Computed values

PBEsol ΔSCF on r²SCAN+rVV10 geometries run on adsorbate-free (111) surface of CoSi2 with Si/Co/Si as its top three atomic layers, Ta atom (bonded to 5 N) of intact adsorbed Ta(NMe2)5, coverage 0.91 × 10¹⁴ cm⁻² (remark: not checked against measurements; at best metastable, as a reacted form is lower; less sure for a transition metal in a compound) finished: core-level Ta 4f7/2 binding-energy shift (relative to Ta bonded to 5 N in gaseous Ta(NMe2)5, after adding the adsorbate-free surface's work function) = 0.76 eV
PBEsol ΔSCF on r²SCAN+rVV10 geometries run on clean, distorted cubic TaN(100) surface, surface Ta atom (bonded to H and 5 N; 0.5 Å below the adsorbate-free surface's top heavy atom) beside reacted EtCOOH (split into C3H5O2 (on Ta) and H (on Ta)), coverage 0.65 × 10¹⁴ cm⁻² (remark: its lab check passed, but had no case like this; the thin slab distorts; the surface is metastable, as it has a lower form; the slab is probably too thin, so it may be 0.4 eV off; other products may be lower) finished: ΔBE(Ta 4f7/2) vs. the substrate peak = -0.31 eV
r²SCAN ΔSCF on r²SCAN+rVV10 geometries run on amorphous HfO2 with a surface OH density of 6.7 nm⁻², Ta atom (bonded to 5 Cl, and to O of the surface) of intact adsorbed TaCl5, coverage 0.84 × 10¹⁴ cm⁻² (remark: not checked against measurements; one small patch, and a learned potential made the glass; a bond of the surface opens; less sure for a transition metal in a compound) finished: Ta 4f7/2 BE shift from Ta with 5 bonded Cl neighbors in TaCl5 vapor = -2.67 eV, initial-state component of the Ta 4f7/2 binding energy shift with respect to Ta coordinated by 5 Cl atoms in gaseous TaCl5 = -1.69 eV, final-state effect on the Ta 4f7/2 core-electron binding energy shift from Ta bonded to 5 Cl in gaseous TaCl5 = -0.98 eV
PBEsol ΔSCF on r²SCAN+rVV10 geometries run on Mo(110) with one threefold-site O atom per two top-layer Mo atoms (2×1 periodicity), Ta atom (in Cl4Ta; bonded to 4 Cl, and to 2 O of the surface) of reacted TaCl5 (split into Cl4Ta (on Mo and O) and Cl (on Mo)), coverage 0.89 × 10¹⁴ cm⁻² (remark: not checked against measurements; other products may be lower; less sure for a transition metal in a compound) finished: Ta 4f7/2 binding energy shift relative to Ta bonded to 5 Cl in gas-phase TaCl5, with the work function of the adsorbate-free surface added = -3.25 eV
RPBE ΔSCF on r²SCAN+rVV10 geometries run on clean (001) face of TiSi2 in the C54 structure, Ta atom (in Cl4Ta; bonded to 4 Cl, and to 2 Si and 2 Ti of the surface) of reacted TaCl5 (split into Cl4Ta (on Si and Ti) and Cl (on Ti)), coverage 0.64 × 10¹⁴ cm⁻² (remark: not checked against measurements; the thin slab distorts; the surface is metastable, as it has a lower form; other products may be lower; less sure for a transition metal in a compound) finished: Ta 4f7/2 binding energy shift relative to Ta bonded to 5 Cl in gas-phase TaCl5, with the work function of the adsorbate-free surface added = -6.23 eV
PBEsol ΔSCF on r²SCAN+rVV10 geometries run on amorphous Al2O3 surface with F at an areal density of 7.2 atoms/nm², Ta atom (bonded to 5 Cl, and to O of the surface) of intact adsorbed TaCl5, coverage 0.90 × 10¹⁴ cm⁻² (remark: not checked against measurements; one small patch, and a learned potential made the glass; the surface is metastable, as it has a lower form; a bond of the surface opens; less sure for a transition metal in a compound) finished: Ta 4f7/2 BE shift from Ta with 5 bonded Cl neighbors in TaCl5 vapor = -0.60 eV
HSE06 ΔSCF on r²SCAN+rVV10 geometries run on OH-terminated α-cristobalite SiO2(101) bearing 4.9 single Si–OH groups per square nanometer, Ta atom (in C6H19N3OTa; bonded to 3 N and O, and to O of the surface) of the adsorbed product of the step O-Ta(NMe2)4* + H2O → O-Ta(NMe2)3(OH)* + HNMe2 (earlier: Ta(NMe2)5 binds at O-H and loses NMe2 as HNMe2), coverage 0.61 × 10¹⁴ cm⁻² (remark: not checked against measurements; the product may have lower forms; less sure for a transition metal in a compound) finished: core-level Ta 4f7/2 binding-energy shift (relative to Ta bonded to 5 N in gaseous Ta(NMe2)5) = 1.38 eV
PBEsol ΔSCF on r²SCAN+rVV10 geometries run on bare Rh(111), Ta atom (bonded to 5 F, and to Rh of the surface) of intact adsorbed TaF5, coverage 1.01 per nm² (remark: not checked against measurements; less sure for a transition metal in a compound) finished: Ta 4f7/2 binding energy shift relative to Ta bonded to 5 F in gas-phase TaF5, with the work function of the adsorbate-free surface added = -4.44 eV
PBEsol ΔSCF on r²SCAN+rVV10 geometries run on adsorbate-free W (110) facet, Ta atom (in C8H24N4Ta; bonded to 4 N, and to 2 W of the surface) of reacted Ta(NMe2)5 (split into C8H24N4Ta (on W) and C2H6N (on W)), coverage 0.88 × 10¹⁴ cm⁻² (remark: not checked against measurements; other products may be lower; less sure for a transition metal in a compound) finished: core-level Ta 4f7/2 binding-energy shift (relative to Ta bonded to 5 N in gaseous Ta(NMe2)5, after adding the adsorbate-free surface's work function) = -0.77 eV
PBEsol ΔSCF on r²SCAN+rVV10 geometries run on β-Si3N4(0001) slab terminated by 6.0 NH2 and 6.0 NH per square nanometer of surface, Ta atom (in C6H20N4Ta; bonded to 4 N, and to N of the surface) of the adsorbed product of the step N-Ta(NMe2)4* + NH3 → N-Ta(NH2)(NMe2)3* + HNMe2 (earlier: Ta(NMe2)5 binds at N-H and loses NMe2 as HNMe2), coverage 0.67 × 10¹⁴ cm⁻² (remark: not checked against measurements; the product may have lower forms; less sure for a transition metal in a compound) finished: core-level Ta 4f7/2 binding-energy shift (relative to Ta bonded to 5 N in gaseous Ta(NMe2)5) = -0.69 eV
PBEsol ΔSCF on r²SCAN+rVV10 geometries run on gaseous pentaethoxotantalum (Ta(OEt)5), Ta atom (bonded to 5 O), isolated molecule (remark: its lab check passed, but lacked some of these elements; less sure for a transition metal in a compound) finished: Ta 4f7/2 BE shift from Ta with 5 bonded Cl neighbors in TaCl5 vapor = -2.63 eV
PBEsol ΔSCF on r²SCAN+rVV10 geometries run on amorphous InGaZnO4 with a surface OH density of 6.9 nm⁻², Ta atom (in C10H31N5Ta; bonded to 5 N, and to O of the surface) of reacted Ta(NMe2)5 (turned into C10H31N5Ta (with H from the slab, on Ga and O)), coverage 0.86 × 10¹⁴ cm⁻² (remark: not checked against measurements; one small patch, and a learned potential made the glass; the surface is metastable, as it has a lower form; other products may be lower; less sure for a transition metal in a compound) finished: core-level Ta 4f7/2 binding-energy shift (relative to Ta bonded to 5 N in gaseous Ta(NMe2)5) = 0.57 eV